DFT results

According to DFT-LDA, tetragonal InZnZrHf (P4mm, no. 99) has an energy of formation of -0.30 eV per atom. According to r²SCAN, rhombohedral La2Ca3 (R-3m, no. 166) has an energy of formation of 0.02 eV per atom. According to RPA@r2SCAN, cubic ordered Hf0.5Ti0.5Ni2 (F-43m, no. 216) has an energy of formation of -0.38 eV per atom. At the r²SCAN level, tetragonal Pd2ScYMg (I-4m2, no. 119) shows an energy of formation of -0.66 eV per atom. At the r²SCAN level, tetragonal AgPt2V (P4/mmm, no. 123) shows an energy of formation of -0.41 eV per atom. At the GGA-PBEsol level, tetragonal Zn2GeTe4 (I-4, no. 82) shows an energy of formation of -0.22 eV per atom. According to rSCAN, cubic RhRuZrZn (F-43m, no. 216) has an energy of formation of -0.60 eV per atom. According to mBEEF, trigonal Ga3NPSb (P3m1, no. 156) has an energy of formation of -0.03 eV per atom. According to revTPSS, monoclinic dinickel boride (Ni2B) (C2/m, no. 12) (remark: doubtful: it includes the strain energy of another functional's geometry) has an energy of formation of -0.32 eV per atom. Experimentally, Ni2B (tetragonal, I4/mcm) has a formation enthalpy of -63.8 kJ/mol (298 K). At the rev-vdW-DF2 level, Ga4Se3S (P63mc) (remark: doubtful: it includes the strain energy of another functional's geometry) shows an energy of formation of -0.60 eV per atom. According to r²SCAN, cubic CaMg3 (Fm-3m, no. 225) has an energy of formation of -0.05 eV per atom. At the HSE level, tetragonal InHf5 (P4/mmm, no. 123) (remark: doubtful: it includes the strain energy of another functional's geometry) shows an energy of formation of 0.02 eV per atom. At the r2SCAN+SOC level, orthorhombic BiCu2Ag (Pmmn, no. 59) (remark: doubtful: it includes the strain energy of another functional's geometry) shows an energy of formation of 0.23 eV per atom. At the optB86b-vdW level, tetragonal ZnRuZr2 (P4/mmm, no. 123) shows an energy of formation of -0.44 eV per atom. According to OFR2, trigonal Zn2Cu3Sb (P-3m1, no. 164) has an energy of formation of 0.10 eV per atom. At the r²SCAN level, tetragonal CuTi4Sc (P4/mmm, no. 123) shows an energy of formation of -0.01 eV per atom.